Simulation summary

Crystal	Symmetry	experimental value	Functional	Remark	Magnetic moment per atom [μ_B/atom]
TaCI	C2/m, no. 12	-	r2SCAN+rVV10	-	0.00
SrPt2Si2	P4/nmm	-	PBE	-	0.00
Ni₅VO₈ (nickel vanadium oxide)	F4̄3m, no. 216	-	r2SCAN+U	-	0.36
Zr₃O₅(SO₄)	P3̄, no. 147	-	r2SCAN	-	0.00
Rb₃Bi₂Br₉ (rubidium bismuth bromide)	R3, no. 146	-	r2SCAN+rVV10	-	0.00
intermetallic KAu₂Ga₂	Pmmn, no. 59	-	r2SCAN	-	0.00
Eu2Ge	Pnma	-	PBE	-	4.67
Lu₃BiO₆ (lutetium bismuth oxide)	R3̄, no. 148	-	r2SCAN	-	0.00
Ca₂MnPtSi (calcium manganese platinum silicide)	Cmcm, no. 63	-	r2SCAN	-	0.00
Li2MgHfO4	I-4m2	-	r2SCAN	-	0.00
orthorhombic CsPbBr3	Pnma	-	r2SCAN	-	0.00
ZrGeF₆	R3̄, no. 148	-	r2SCAN	-	0.00
TiNiH3	Cmcm	-	r2SCAN	-	0.00
Ra₂AcNbO₆ (radium actinium niobium oxide)	I4/m, no. 87	-	r2SCANh	-	0.00
CsCu₃I₄ (cesium copper iodide)	P2, no. 3	-	r2SCAN+rVV10	-	0.00
(CH₄O)₂(Br₂)	P2₁/c, no. 14	-	r2SCAN+D4	-	0.00
LaSc(BO₃)₂	R3̄, no. 148	-	PBE	-	0.00
RbAsF₆ (rubidium hexafluoroarsenate)	R3̄, no. 148	-	r2SCAN+rVV10	-	0.00
RbMg2HTe2	P4/mmm	-	r2SCAN+rVV10	-	0.00
α-PbSnF4	P4/nmm	-	r2SCAN	-	0.00
RbRuO₄ (rubidium ruthenium oxide)	I4₁/a, no. 88	-	r2SCAN	-	0.00
intermetallic K₂SnBi₂	Ibam, no. 72	-	PBE	-	0.00
CrMnAs	P4/nmm	-	r2SCAN+rVV10	-	0.00
EuNiGe (europium nickel germanide)	P2₁/c, no. 14	-	r2SCAN	-	2.31
BiCuF₆ (bismuth copper fluoride)	P3̄1c, no. 163	-	r2SCAN	-	0.00
PrN (praseodymium nitride)	P6₃mc, no. 186	-	r2SCAN	4f moments left out	0.00
KMnF₅ (potassium manganese fluoride)	Immm, no. 71	-	r2SCAN+U	-	0.00
NbBeB (niobium beryllium boride)	I4₁md, no. 109	-	r2SCAN	-	0.00
pyrite-type MnSe2	Pa-3	MnSe2 (P-3m1): saturation moment per atom 1.3 μB (monolayer, film, approximate, MBE-grown on GaSe-seeded GaAs)	HSE06	-	0.00
CsZnMoF6	Imma	-	PBE	-	0.00
KCr₂H₆ (potassium chromium hydride)	I4₁/amd, no. 141	-	r2SCAN	-	0.04
CsSmMnSe₃ (cesium samarium manganese selenide)	Cmcm, no. 63	-	PBE	4f moments left out	0.00